First-principles data

Calculations on arsenic on the selenium site (As_{Se}) (site 2 of 9) in a sheet of HfSn₄SSe₉ (1 out of 18) with HSE06 (remark: doubtful: it includes the strain energy of another functional's geometry) yield a substitution energy of 2.43 eV.
With r²SCAN, we obtain for bismuth on the sulfur site (Bi_{S}) (site 2 of 3) in ordered Mg₀.₄Cd₀.₆S₀.₆Te₀.₄ (space group #8) (1 out of 9) a substitution energy of 2.85 eV.
Calculations on gold on the rhodium site (Au_{Rh}) (next to 3 Ge and 8 Zn) in ordered RhZn₂Ge₀.₅Si₀.₅ (space group #187) (1 out of 8) with HSE06 yield a substitution energy of 1.84 eV.
With r2SCAN+D3(BJ)-ATM, we obtain for rhodium on the zinc site (Rh_{Zn}) in Ag₂ZnSiO₄ (space group #7) (1 out of 4) (remark: doubtful: it includes the strain energy of another functional's geometry) a substitution energy of 3.96 eV.
Calculations on phosphorus on the arsenic site (P_{As}) in ordered In₀.₇₅Al₀.₂₅As₀.₂₅Sb₀.₇₅ (space group #156) (1 out of 4) with BEEF-vdW yield a substitution energy of 0.21 eV.
With HSE06, we obtain for gallium on the zinc site (Ga_{Zn}) in ordered Mg₀.₇₅Zn₀.₂₅O (space group #44) (1 out of 4) (remark: doubtful: it includes the strain energy of another functional's geometry) a substitution energy of 1.23 eV.
With MS1, we obtain for cobalt on the silver site (Co_{Ag}) in chalcopyrite AgGaSe₂ (space group #122) (1 out of 8) a substitution energy of 0.62 eV.
Calculations on zinc on the germanium site (Zn_{Ge}) (7-fold site) in Y₂PtAl₆Ge₄ (space group #166) (1 out of 16) with PET-OMat-S (machine-learned potential) yield a substitution energy of 0.70 eV.
Calculations on antimony on the silicon site (Sb_{Si}) (8-fold site) in Sc₂Pt₄AlSi₃ (space group #115) (1 out of 12) with MS1 (remark: doubtful: it includes the strain energy of another functional's geometry) yield a substitution energy of 0.70 eV.
Calculations on scandium on the yttrium site (Sc_{Y}) (next to 12 Cu, 1 Ga and 3 Y) in Y₃Cu₈Ga (space group #8) (1 out of 9) with PBEsol yield a substitution energy of -0.03 eV.
Calculations on lanthanum on the samarium site (La_{Sm}) in SmTlS₂ (space group #166) (1 out of 7) with r²SCAN (remark: doubtful: it includes the strain energy of another functional's geometry) yield a substitution energy of -2.22 eV.
With MS0, we obtain for indium on the magnesium site (In_{Mg}) in SrCa₃Mg (space group #221) (1 out of 6) (remark: doubtful: it includes the strain energy of another functional's geometry) a substitution energy of -1.15 eV.
With r2SCAN+SOC, we obtain for Sr substituting for Ca (14-fold site) in Ca5MgGa2 (space group Fmmm) (1 in 20) (remark: doubtful: it includes the strain energy of another functional's geometry) a substitution energy of 0.21 eV.
Calculations on Zn substituting for Sb (3-fold site) in Sb2AsS2 (space group C2/m) (1 in 12) with rVV10 yield a substitution energy of 0.62 eV.
With LDA, we obtain for sulfur on the selenium site (S_{Se}) (next to 2 In, 1 Sb and 1 Se) in InSbSe₄ (space group #10) (1 out of 16) a substitution energy of -0.13 eV.
With PBEsol, we obtain for Zr substituting for La (site 3 of 3) in BaLa5Sb6 (space group C2/m) (1 in 15) a substitution energy of 1.02 eV.
Calculations on germanium on the carbon site (Ge_{C}) (site 4 of 8) in Ta₄MoSi₃C₈ (space group #156) (1 out of 24) with PBEsol yield a substitution energy of 0.23 eV.
With HSE06, we obtain for chromium on the silicon site (Cr_{Si}) in beta-Mg₂SiO₄ (1 out of 4) a substitution energy of 3.52 eV.
Calculations on aluminum on the gallium site (Al_{Ga}) in AuAg₄Ga (space group #38) (1 out of 6) with r²SCAN yield a substitution energy of -0.15 eV.
With HSE06, we obtain for silver on the selenium site (Ag_{Se}) (site 2 of 2) in β-SeO₂ (space group #26) (1 out of 8) (remark: doubtful: it includes the strain energy of another functional's geometry) a substitution energy of 2.29 eV.
Calculations on barium on the lanthanum site (Ba_{La}) in LaIr₃Pt₂ (space group #191) (1 out of 6) with BEEF-vdW (remark: doubtful: it includes the strain energy of another functional's geometry) yield a substitution energy of 2.12 eV.
Calculations on cadmium on the indium site (Cd_{In}) in a sheet of InGeS₃ (1 out of 8) with TM (remark: doubtful: it includes the strain energy of another functional's geometry) yield a substitution energy of 1.34 eV.
Calculations on Hf substituting for Ti in TiNb6Ga (space group Amm2) (1 in 4) with HSE06 yield a substitution energy of 0.18 eV.
With MS-B86bl, we obtain for chromium on the molybdenum site (Cr_{Mo}) (site 1 of 3) in Ta₂Mo₃C₂N₃ (space group #156) (1 out of 12) (remark: doubtful: it includes the strain energy of another functional's geometry) a substitution energy of 0.65 eV.
With r2SCAN+SOC, we obtain for Hf substituting for Ca in Ca2Pd4Ge3Si (space group C222) (1 in 6) (remark: doubtful: it includes the strain energy of another functional's geometry) a substitution energy of 1.45 eV.
With PET-OMat-S (machine-learned potential), we obtain for Si substituting for Sn in SrSnGeO5 (space group C2/c) (1 in 4) a substitution energy of -2.09 eV.
Calculations on silicon on the arsenic site (Si_{As}) (site 2 of 5) in InAl₅As₅Sb (space group #6) (1 out of 20) with r²SCAN yield a substitution energy of 1.96 eV.
Calculations on vanadium on the zinc site in β-ZnMoO₄ (1 out of 4) with r2SCAN+D3(BJ) yield a substitution energy of -1.84 eV.
With r²SCAN, we obtain for Pb substituting for In (next to 2 Ca, 8 In and 2 Rh) in CaRhIn4 (space group Pmma) (1 in 16) (remark: doubtful) a substitution energy of 0.45 eV.
Calculations on Ag substituting for Hg in Mg3HgZn2Te6 (space group P3m1) (1 in 4) with PBEsol yield a substitution energy of 0.55 eV.
Calculations on sodium on the tantalum site (Na_{Ta}) in A15 Ta₃Sn (1 out of 24) with HSE06 (remark: doubtful: it includes the strain energy of another functional's geometry) yield a substitution energy of 2.51 eV.
With r²SCAN, we obtain for Al substituting for V in tetragonal zircon BiVO4 (space group I41/amd) (1 in 6) a substitution energy of 3.73 eV.